Q: What does PBEsol+DMFT give for InPd₄Y₅ [P4/mmm]?
A: The long-time d-shell moment in the paramagnet (maximum over sites) is 0.015 Bohr magnetons, the maximum instantaneous local moment of a d shell is 0.760 Bohr magnetons and the m*/m_band is 1.006.

Q: What does PBEsol+DMFT give for NbTiO₄ [Pmma]?
A: The long-time d-shell moment in the paramagnet (maximum over sites) is 0.495 Bohr magnetons and the maximum instantaneous local moment of a d shell is 1.500 Bohr magnetons.

Q: What does PBEsol+DMFT give for a Ni_Pd center in PdRb₂Cl₄F₂ [C2/m] (on 1 of 4 sublattice sites)?
A: The long-time d-shell moment in the paramagnet (maximum over sites) is 0.056 Bohr magnetons and the maximum instantaneous local moment of a d shell is 1.147 Bohr magnetons.

Task: estimate the PBEsol+DMFT result for a Mo_V center in VZr₂CN₂ [P3m1] (on 1 of 4 sublattice sites).
Answer: long-time d-shell moment in the paramagnet (maximum over sites) 0.369 Bohr magnetons and maximum instantaneous local moment of a d shell 1.817 Bohr magnetons

Task: estimate the PBEsol+DMFT result for an In_V center in a sheet of VHfS₂Se₂ (on 1 of 6 sublattice sites).
Answer: long-time d-shell moment in the paramagnet (maximum over sites) 1.306 Bohr magnetons and maximum instantaneous local moment of a d shell 2.094 Bohr magnetons

Q: What does PBEsol+DMFT give for Sr3Fe3Si2SbO14 [P321] (remark: not the ground state)?
A: The long-time d-shell moment in the paramagnet (maximum over sites) is 4.698 Bohr magnetons and the maximum instantaneous local moment of a d shell is 4.726 Bohr magnetons.

Task: estimate the PBEsol+DMFT result for a Ni_Al center in L21 AlCo₂Ta (on 1 of 8 sublattice sites).
Answer: long-time d-shell moment in the paramagnet (maximum over sites) 0.499 Bohr magnetons and maximum instantaneous local moment of a d shell 1.458 Bohr magnetons

Q: What does PBEsol+DMFT give for a Ge_Al center in AlNiTa₄ [P4/mcc] (on 1 of 4 sublattice sites)?
A: The long-time d-shell moment in the paramagnet (maximum over sites) is 0.065 Bohr magnetons and the maximum instantaneous local moment of a d shell is 1.089 Bohr magnetons.

Task: estimate the PBEsol+DMFT result for a neutral Seᵢ center in VMo₂WSe₈ [P3m1] (cell size N_atoms = 36).
Answer: long-time d-shell moment in the paramagnet (maximum over sites) 0.586 Bohr magnetons and maximum instantaneous local moment of a d shell 1.893 Bohr magnetons

Task: estimate the PBEsol+DMFT result for the (101̄1) facet of Mn₂SrF₆ [P3̄1m] (film thickness 10.5 Å).
Answer: long-time d-shell moment in the paramagnet (maximum over sites) 4.920 Bohr magnetons and maximum instantaneous local moment of a d shell 4.928 Bohr magnetons

Q: What does PBEsol+DMFT give for a neutral Va_Ni center in NiPd₂CoFe₄ [P4/mmm] (cell size N_atoms = 32)?
A: The long-time d-shell moment in the paramagnet (maximum over sites) is 2.619 Bohr magnetons and the maximum instantaneous local moment of a d shell is 2.818 Bohr magnetons.

Q: What does PBEsol+DMFT give for AlWMoTa [I4/mmm]?
A: The long-time d-shell moment in the paramagnet (maximum over sites) is 0.193 Bohr magnetons, the maximum instantaneous local moment of a d shell is 1.774 Bohr magnetons and the m*/m_band is 1.070.